Calculated properties

According to DFT-r2SCAN, SrCaZnP2 (#36) (at 600 K) has a lattice contribution to the thermal conductivity of 1.6 W/mK, a monoisotopic lattice thermal conductivity of 1.6 W/mK, a lattice contribution to the thermal conductivity with 100 nm grains of 1.3 W/mK, a thermal diffusivity α (lattice only) of 0.93 mm²/s, a ρc_v of 1.74 MJ/(m³ K) and a heat-capacity-weighted mean anharmonic linewidth relative to frequency (%) of 4.6.

According to r2SCAN+U, CrZrSbO6 (P42nm) (at 300 K) has a lattice thermal conductivity along the a axis of 16 W/mK, a κL along b of 16 W/mK and a κL along c of 18 W/mK.

According to DFT-r2SCAN, MgGeP2 (P-4m2) (at 300 K) has a lattice thermal conductivity along the a axis of 35 W/mK, a κL along b of 35 W/mK and a κL along c of 22 W/mK.

According to r2SCAN+rVV10, SrCaCdP2 (#36) (at 300 K) has a lattice thermal conductivity along the a axis of 3.7 W/mK, a κL along b of 2.1 W/mK and a κL along c of 2.3 W/mK.

According to r2SCAN+rVV10, scandium sesquitelluride (Sc2Te3) (#71) (at 300 K) has a lattice thermal conductivity along the a axis of 6.6 W/mK, a κL along b of 6.3 W/mK and a κL along c of 3.0 W/mK.

At the DFT-r2SCAN level, Y3O2(SeO3)2Cl (#62) (at 600 K) shows a lattice contribution to the thermal conductivity of 1.1 W/mK, a monoisotopic lattice thermal conductivity of 1.1 W/mK, a lattice contribution to the thermal conductivity with 100 nm grains of 1.1 W/mK, a thermal diffusivity α (lattice only) of 0.47 mm²/s, a ρc_v of 2.43 MJ/(m³ K) and a heat-capacity-weighted mean anharmonic linewidth relative to frequency (%) of 5.2.

According to DFT-r2SCAN, Mg2GeS4 (Pnma) (at 600 K) has a lattice contribution to the thermal conductivity of 2.2 W/mK, a monoisotopic lattice thermal conductivity of 2.2 W/mK, a lattice contribution to the thermal conductivity with 100 nm grains of 1.8 W/mK, a thermal diffusivity α (lattice only) of 1.1 mm²/s, a ρc_v of 1.95 MJ/(m³ K) and a heat-capacity-weighted mean anharmonic linewidth relative to frequency (%) of 4.1.

At the DFT-r2SCAN level, FeCr2SeS3 (#8) (at 600 K) shows a lattice thermal conductivity along the a axis of 1.1 W/mK, a κL along b of 2.0 W/mK and a κL along c of 1.6 W/mK.

According to DFT-r2SCAN, LiCaN (#62) (at 600 K) has a lattice contribution to the thermal conductivity of 4.4 W/mK, a monoisotopic lattice thermal conductivity of 4.4 W/mK, a lattice contribution to the thermal conductivity with 100 nm grains of 3.7 W/mK, a thermal diffusivity α (lattice only) of 1.6 mm²/s, a ρc_v of 2.75 MJ/(m³ K) and a heat-capacity-weighted mean anharmonic linewidth relative to frequency (%) of 4.7.

According to DFT-r2SCAN, Cu3ScO6 (#65) (at 300 K) has a lattice thermal conductivity along the a axis of 11 W/mK, a κL along b of 11 W/mK and a κL along c of 12 W/mK.

At the DFT-r2SCAN level, Rh2(SeO3)3 (P63/m) (at 600 K) shows a lattice thermal conductivity along the a axis of 2.0 W/mK, a κL along b of 2.0 W/mK and a κL along c of 5.7 W/mK.

According to r2SCAN+rVV10, MnHfSe4 (#10) (at 300 K) has a lattice contribution to the thermal conductivity of 5.2 W/mK, a monoisotopic lattice thermal conductivity of 5.2 W/mK, a lattice contribution to the thermal conductivity with 100 nm grains of 3.2 W/mK, a thermal diffusivity α (lattice only) of 3.0 mm²/s, a ρc_v of 1.70 MJ/(m³ K) and a heat-capacity-weighted mean anharmonic linewidth relative to frequency (%) of 1.8.

According to DFT-r2SCAN, potassium monosilicide (KSi) (#218) (at 300 K) has a lattice contribution to the thermal conductivity of 0.68 W/mK, a monoisotopic lattice thermal conductivity of 0.68 W/mK, a lattice contribution to the thermal conductivity with 100 nm grains of 0.57 W/mK, a thermal diffusivity α (lattice only) of 0.56 mm²/s, a ρc_v of 1.22 MJ/(m³ K) and a heat-capacity-weighted mean anharmonic linewidth relative to frequency (%) of 3.6.

At the r2SCAN+U level, orthorhombic perovskite NaCoF3 (at 300 K) shows a lattice thermal conductivity along the a axis of 2.5 W/mK, a κL along b of 2.7 W/mK and a κL along c of 2.6 W/mK.

According to DFT-r2SCAN, CdZn2O3 (#9) (at 300 K) has a lattice thermal conductivity along the a axis of 11 W/mK, a κL along b of 9.2 W/mK and a κL along c of 11 W/mK.

According to r2SCAN+rVV10, Li3LaTe3 (#148) (at 300 K) has a lattice contribution to the thermal conductivity of 2.7 W/mK, a monoisotopic lattice thermal conductivity of 2.8 W/mK, a lattice contribution to the thermal conductivity with 100 nm grains of 1.6 W/mK, a thermal diffusivity α (lattice only) of 2.1 mm²/s, a ρc_v of 1.31 MJ/(m³ K) and a heat-capacity-weighted mean anharmonic linewidth relative to frequency (%) of 1.9.